Simulation summary

Calculations on Li8PuS6 [R-3] with r2SCAN meta-GGA yield an electron density-of-states effective mass of 12 m_0, an effective density of states in the conduction band at room temperature of 1e+21 cm⁻³, an energy separation to the next conduction band of the same spin of 0.16 eV, an energy offset to the CBM of the other spin channel of 1.16 eV, an effective mass of holes of 2.1 m_0 and a hole DOS mass m$_{dh}$ of 1.3 m_0.
Calculations on triclinic Ag1 Cl8 K2 Sn1 [P$\bar{1}$, triclinic] with r²SCAN+rVV10 yield an electron density-of-states effective mass of 11 m_0, an effective density of states in the conduction band at room temperature of 9e+20 cm⁻³, an energy separation to the next conduction band of the same spin of 1.75 eV, an effective mass of holes of 29 m_0, a hole DOS mass m$_{dh}$ of 12 m_0 and an effective density of states at the valence band edge at room temperature of 1e+21 cm⁻³.
With r2SCAN meta-GGA, we obtain for tetragonal F2 In2 O5 Ra3 [I4/mmm, tetragonal] an electron density-of-states effective mass of 0.31 m_0, an effective density of states in the conduction band at room temperature of 4.4e+18 cm⁻³, an energy of the next conduction band above the lowest one of 1.28 eV, an effective mass of holes of 0.86 m_0, a hole DOS mass m$_{dh}$ of 2.5 m_0 and an effective density of states at the valence band edge at room temperature of 1e+20 cm⁻³.
With r2SCAN meta-GGA, we obtain for rhombohedral La6 O12 Pu1 [R$\bar{3}$, rhombohedral] an electron density-of-states effective mass of 16 m_0, an effective density of states in the conduction band at room temperature of 1.7e+21 cm⁻³, an energy separation to the next conduction band of the same spin of 0.01 eV, an energy offset to the CBM of the other spin channel of 0.60 eV, an effective mass of holes of 30 m_0 and a hole DOS mass m$_{dh}$ of 9.4 m_0.
Calculations on hexagonal GST [P$\bar{3}$m1, trigonal] with r²SCAN+rVV10 yield an electron density-of-states effective mass of 0.92 m_0, an effective density of states in the conduction band at room temperature of 2.2e+19 cm⁻³, an energy of the next conduction band above the lowest one of 0.00 eV, an effective mass of holes of 0.087 m_0, a hole DOS mass m$_{dh}$ of 0.12 m_0 and an effective density of states at the valence band edge at room temperature of 9.9e+17 cm⁻³.
With r²SCAN+rVV10, we obtain for monoclinic Cs2 Sc2 Te6 Zr1 [C2/m, monoclinic] an electron density-of-states effective mass of 1.6 m_0, an effective density of states in the conduction band at room temperature of 5.2e+19 cm⁻³, an energy of the next conduction band above the lowest one of 0.17 eV, an effective mass of holes of 0.36 m_0, a hole DOS mass m$_{dh}$ of 0.99 m_0 and an effective density of states at the valence band edge at room temperature of 2.5e+19 cm⁻³.
Calculations on Cs2KSmCl6 [Fm-3m] with r²SCAN+rVV10 yield an electron density-of-states effective mass of 3.8 m_0, an effective density of states in the conduction band at room temperature of 1.9e+20 cm⁻³, an energy of the next conduction band above the lowest one of 0.00 eV, an effective mass of holes of 3.1 m_0, a hole DOS mass m$_{dh}$ of 11 m_0 and an effective density of states at the valence band edge at room temperature of 8.8e+20 cm⁻³.
With r²SCAN+rVV10, we obtain for Sr4GeSe5 [I4] an electron density-of-states effective mass of 0.96 m_0, an effective density of states in the conduction band at room temperature of 2.4e+19 cm⁻³, an energy of the next conduction band above the lowest one of 0.43 eV, an effective mass of holes of 1.8 m_0, a hole DOS mass m$_{dh}$ of 4.7 m_0 and an effective density of states at the valence band edge at room temperature of 2.6e+20 cm⁻³.
Calculations on tetragonal S1 Se2 Te1 Zn4 [I$\bar{4}$2m, tetragonal] with r2SCAN meta-GGA yield an electron density-of-states effective mass of 0.14 m_0, an effective density of states in the conduction band at room temperature of 1.3e+18 cm⁻³, an energy of the next conduction band above the lowest one of 1.23 eV, an effective mass of holes of 0.68 m_0, a hole DOS mass m$_{dh}$ of 0.82 m_0 and an effective density of states at the valence band edge at room temperature of 1.9e+19 cm⁻³.
Calculations on SrPb2MgCl8 [P2/m] with r²SCAN+rVV10 yield an electron density-of-states effective mass of 1.7 m_0, an effective density of states in the conduction band at room temperature of 5.4e+19 cm⁻³, an energy of the next conduction band above the lowest one of 0.25 eV, an effective mass of holes of 1.3 m_0, a hole DOS mass m$_{dh}$ of 1.7 m_0 and an effective density of states at the valence band edge at room temperature of 5.6e+19 cm⁻³.
With r²SCAN+U, we obtain for monoclinic Ba1 F7 Fe1 Mg1 [P2$_{1}$/c, monoclinic] an electron density-of-states effective mass of 43 m_0, an effective density of states in the conduction band at room temperature of 7e+21 cm⁻³, an energy separation to the next conduction band of the same spin of 0.00 eV, a hole DOS mass m$_{dh}$ of 25 m_0, an effective density of states at the valence band edge at room temperature of 3.1e+21 cm⁻³ and a splitting between the top valence band and the next same-spin band of 0.00 eV.
With r2SCAN meta-GGA, we obtain for cubic H6 Li2 Ni1 [Fm$\bar{3}$m, cubic] an electron density-of-states effective mass of 1.0 m_0, an effective density of states in the conduction band at room temperature of 2.6e+19 cm⁻³, an energy of the next conduction band above the lowest one of 4.44 eV, an effective mass of holes of 0.79 m_0, a hole DOS mass m$_{dh}$ of 5.0 m_0 and an effective density of states at the valence band edge at room temperature of 2.8e+20 cm⁻³.
Calculations on TiBrCl3 [Pmn21] with r²SCAN+rVV10 yield an electron density-of-states effective mass of 18 m_0, an effective density of states in the conduction band at room temperature of 1.9e+21 cm⁻³, an energy of the next conduction band above the lowest one of 0.00 eV, an effective mass of holes of 2.3 m_0, a hole DOS mass m$_{dh}$ of 2.3 m_0 and an effective density of states at the valence band edge at room temperature of 8.9e+19 cm⁻³.
Calculations on trigonal Be2 Cs3 H8 Na1 [P$\bar{3}$m1, trigonal] with r2SCAN meta-GGA yield an electron density-of-states effective mass of 1.2 m_0, an effective density of states in the conduction band at room temperature of 3.3e+19 cm⁻³, an energy of the next conduction band above the lowest one of 0.53 eV, an effective mass of holes of 2.0 m_0, a hole DOS mass m$_{dh}$ of 3.1 m_0 and an effective density of states at the valence band edge at room temperature of 1.4e+20 cm⁻³.
Calculations on triclinic C$_{3}$H$_{4}$ON$_{2}$S [P$\bar{1}$, triclinic] with r²SCAN+rVV10 yield an electron density-of-states effective mass of 3.1 m_0, an effective density of states in the conduction band at room temperature of 1.4e+20 cm⁻³, an energy of the next conduction band above the lowest one of 0.31 eV, an effective mass of holes of 3.4 m_0, a hole DOS mass m$_{dh}$ of 4.3 m_0 and an effective density of states at the valence band edge at room temperature of 2.3e+20 cm⁻³.
Calculations on triclinic O4 V1 W1 [P$\bar{1}$, triclinic] with r²SCAN+U yield an electron density-of-states effective mass of 4.2 m_0, an effective density of states in the conduction band at room temperature of 2.2e+20 cm⁻³, an energy separation to the next conduction band of the same spin of 0.06 eV, an effective mass of holes of 6.9 m_0, a hole DOS mass m$_{dh}$ of 6.3 m_0 and an effective density of states at the valence band edge at room temperature of 4e+20 cm⁻³.
With r2SCAN meta-GGA, we obtain for Th3PuO8 [R-3m] an electron density-of-states effective mass of 11 m_0, an effective density of states in the conduction band at room temperature of 9.4e+20 cm⁻³, an energy separation to the next conduction band of the same spin of 0.00 eV, an energy offset to the CBM of the other spin channel of 0.92 eV, an effective mass of holes of 19 m_0 and a hole DOS mass m$_{dh}$ of 8.0 m_0.
Calculations on Rb4CdPu3O12 [Im-3m] with r2SCAN meta-GGA yield an electron density-of-states effective mass of 8.2 m_0, an effective density of states in the conduction band at room temperature of 5.9e+20 cm⁻³, an energy separation to the next conduction band of the same spin of 0.00 eV, an energy offset to the CBM of the other spin channel of 1.12 eV, an effective mass of holes of 1.3 m_0 and a hole DOS mass m$_{dh}$ of 1.2 m_0.
Calculations on orthorhombic Cu2 I4 Rb1 Tl1 [I222, orthorhombic] with r²SCAN+rVV10 yield an electron density-of-states effective mass of 6.0 m_0, an effective density of states in the conduction band at room temperature of 3.7e+20 cm⁻³, an energy of the next conduction band above the lowest one of 0.44 eV, an effective mass of holes of 4.6 m_0, a hole DOS mass m$_{dh}$ of 5.9 m_0 and an effective density of states at the valence band edge at room temperature of 3.6e+20 cm⁻³.
Calculations on monoclinic Ca2 Ga1 Ir1 O6 [C2/m, monoclinic] with r2SCAN meta-GGA yield an electron density-of-states effective mass of 6.5 m_0, an effective density of states in the conduction band at room temperature of 4.2e+20 cm⁻³, an energy separation to the next conduction band of the same spin of 0.02 eV, an effective mass of holes of 3.7 m_0, a hole DOS mass m$_{dh}$ of 5.8 m_0 and an effective density of states at the valence band edge at room temperature of 3.5e+20 cm⁻³.
With r2SCAN meta-GGA, we obtain for trigonal Ba1 Np1 O6 Pr1 [P$\bar{3}$1c, trigonal] an electron density-of-states effective mass of 43 m_0, an effective density of states in the conduction band at room temperature of 7e+21 cm⁻³, an energy of the next conduction band above the lowest one of 0.00 eV, an effective mass of holes of 4.2 m_0, a hole DOS mass m$_{dh}$ of 7.4 m_0 and an effective density of states at the valence band edge at room temperature of 5e+20 cm⁻³.
Calculations on tetragonal Ba1 Na2 O4 Pb1 [I$\bar{4}$2m, tetragonal] with r2SCAN meta-GGA yield an electron density-of-states effective mass of 0.52 m_0, an effective density of states in the conduction band at room temperature of 9.3e+18 cm⁻³, an energy of the next conduction band above the lowest one of 3.67 eV, an effective mass of holes of 3.1 m_0, a hole DOS mass m$_{dh}$ of 5.3 m_0 and an effective density of states at the valence band edge at room temperature of 3.1e+20 cm⁻³.
With r²SCAN+rVV10, we obtain for triclinic C$_{32}$H$_{32}$N$_{2}$O$_{4}$S$_{4}$ [P$\bar{1}$, triclinic] an electron density-of-states effective mass of 2.4 m_0, an effective density of states in the conduction band at room temperature of 9.1e+19 cm⁻³, an energy of the next conduction band above the lowest one of 0.31 eV, an effective mass of holes of 29 m_0, a hole DOS mass m$_{dh}$ of 9.9 m_0 and an effective density of states at the valence band edge at room temperature of 7.8e+20 cm⁻³.
With r²SCAN+rVV10, we obtain for orthorhombic Ba2 In1 La1 S5 [Cmc2$_{1}$, orthorhombic] an electron density-of-states effective mass of 0.37 m_0, an effective density of states in the conduction band at room temperature of 5.7e+18 cm⁻³, an energy of the next conduction band above the lowest one of 0.52 eV, an effective mass of holes of 1.5 m_0, a hole DOS mass m$_{dh}$ of 2.2 m_0 and an effective density of states at the valence band edge at room temperature of 8.2e+19 cm⁻³.
Calculations on monoclinic Hf2 O12 S1 V2 [Cc, monoclinic] with r2SCAN meta-GGA yield an electron density-of-states effective mass of 4.2 m_0, an effective density of states in the conduction band at room temperature of 2.1e+20 cm⁻³, an energy of the next conduction band above the lowest one of 0.10 eV, an effective mass of holes of 4.2 m_0, a hole DOS mass m$_{dh}$ of 6.2 m_0 and an effective density of states at the valence band edge at room temperature of 3.9e+20 cm⁻³.
With r²SCAN+U, we obtain for rhombohedral Ba2 Ca1 Co2 O6 [R$\bar{3}$m, rhombohedral] an electron density-of-states effective mass of 41 m_0, an effective density of states in the conduction band at room temperature of 6.5e+21 cm⁻³, an energy separation to the next conduction band of the same spin of 0.00 eV, an effective mass of holes of 2.2 m_0, a hole DOS mass m$_{dh}$ of 5.5 m_0 and an effective density of states at the valence band edge at room temperature of 3.2e+20 cm⁻³.
With r²SCAN+U, we obtain for cubic Cd1 F6 Tl2 V1 [Fm$\bar{3}$m, cubic] an electron density-of-states effective mass of 0.71 m_0, an effective density of states in the conduction band at room temperature of 1.5e+19 cm⁻³, an energy separation to the next conduction band of the same spin of 1.39 eV, an energy offset to the CBM of the other spin channel of 0.11 eV, a hole DOS mass m$_{dh}$ of 38 m_0 and an effective density of states at the valence band edge at room temperature of 5.8e+21 cm⁻³.
Calculations on TiTe3O8 [Ia-3] with r2SCAN meta-GGA yield an electron density-of-states effective mass of 4.6 m_0, an effective density of states in the conduction band at room temperature of 2.4e+20 cm⁻³, an energy of the next conduction band above the lowest one of 0.00 eV, an effective mass of holes of 6.2 m_0, a hole DOS mass m$_{dh}$ of 12 m_0 and an effective density of states at the valence band edge at room temperature of 1e+21 cm⁻³.
With r2SCAN meta-GGA, we obtain for cubic Ba2 Ga1 Np1 O6 [Fm$\bar{3}$m, cubic] an electron density-of-states effective mass of 2.2 m_0, an effective density of states in the conduction band at room temperature of 8.3e+19 cm⁻³, an energy separation to the next conduction band of the same spin of 0.24 eV, an energy offset to the CBM of the other spin channel of 0.77 eV, an effective mass of holes of 3.3 m_0 and a hole DOS mass m$_{dh}$ of 1.9 m_0.
With r2SCAN meta-GGA, we obtain for kalistrontite (potassium strontium sulfate) an electron density-of-states effective mass of 0.51 m_0, an effective density of states in the conduction band at room temperature of 9.1e+18 cm⁻³, an energy of the next conduction band above the lowest one of 0.78 eV, an effective mass of holes of 7.5 m_0, a hole DOS mass m$_{dh}$ of 9.0 m_0 and an effective density of states at the valence band edge at room temperature of 6.8e+20 cm⁻³.
With r²SCAN+U+rVV10, we obtain for trigonal I6 Sb1 Tl1 V1 [P312, trigonal] an electron density-of-states effective mass of 3.3 m_0, an effective density of states in the conduction band at room temperature of 1.5e+20 cm⁻³, an energy separation to the next conduction band of the same spin of 0.00 eV, an effective mass of holes of 7.3 m_0, a hole DOS mass m$_{dh}$ of 6.8 m_0 and an effective density of states at the valence band edge at room temperature of 4.5e+20 cm⁻³.
With r²SCAN+rVV10, we obtain for orthorhombic Cl2 O1 Ra2 [Ibam, orthorhombic] an electron density-of-states effective mass of 0.37 m_0, an effective density of states in the conduction band at room temperature of 5.6e+18 cm⁻³, an energy of the next conduction band above the lowest one of 1.06 eV, an effective mass of holes of 6.0 m_0, a hole DOS mass m$_{dh}$ of 16 m_0 and an effective density of states at the valence band edge at room temperature of 1.7e+21 cm⁻³.